originally pristine, bare β-phase Si3N4(10-10) surface with 3 O in place of 2 N at each of 6.0 locations per square nanometer, surface area of 1.32 nm² per cell
functional: r2SCAN+rVV10
remark: the slab may be too thin
mean QTAIM charge of added oxygen bonded to 2 neighbouring Si, with at least one such neighbour more than 0.6 Å above it: -1.69 e
⟨d(O–Si)⟩ for added O with 2-fold Si coordination and at least one bonded Si more than 0.6 Å above it: 1.623 Å

a-SiN:H with 20 at.% H (Si44N62H26 model), one Ar atom, guest stationary in the most stable position of one cell, its centre 2.16 Å from the nearest atom of the empty glass, nearest guest–host pair Ar–H at 2.31 Å
functional: r2SCAN+rVV10
remark: the glass is a bond-switching model
guest harm. vib. freq. (highest, glass fixed): 160 cm-1
2nd highest harmonic frequency of the guest (host atoms fixed): 150 cm-1
3rd highest harmonic vibrational wavenumber of the guest in the rigid glass: 80 cm-1